Simulation summary

Crystal  Space group  System  Method  Result
FeCo₇  P6̄m2  (112̄0) face, t_film = 3.7 Å  r²SCAN  avg. NN distance rNN 2.340 Å; z_max − z_min of the slab's atomic positions 2.511 Å; shortest nearest-neighbor distance 2.286 Å
Mg₃La₃Pt₂Pd  P6̄2m  (101̄0) face, t_film = 19.8 Å  r²SCAN  avg. NN distance rNN 2.871 Å; z_max − z_min of the slab's atomic positions 18.73 Å; shortest nearest-neighbor distance 2.695 Å
Ba₃Al₄  Immm  (100) face, t_film = 11.4 Å  GGA-PBEsol  avg. NN distance rNN 2.963 Å; z_max − z_min of the slab's atomic positions 9.327 Å; shortest nearest-neighbor distance 2.543 Å
Nb₂W₂O₁₁  R3̄m  sheet, 1-layer-thick film  HSE06+D3  avg. NN distance rNN 1.808 Å; thickness d from the bottommost to the topmost atom 9.147 Å; lattice parameter a 5.657 Å